Compound	System	Method	Remark	¹⁷O quadrupolar coupling constant C_Q [MHz]
m-HfO2	pair made of a W-for-Hf substitution and a La-for-Hf substitution (W_Hf–La_Hf), charge 0, spin 1/2, about C1 symmetry, nucleus: O with 3 Hf at 2.09 to 2.39 Å, 1 W at 2.17 Å and 1 O at 2.32 Å, 2.17 Å from the atom with the most spin	PBEsol on HSE06 geometries	the sign means little, as η is near 1	-2.32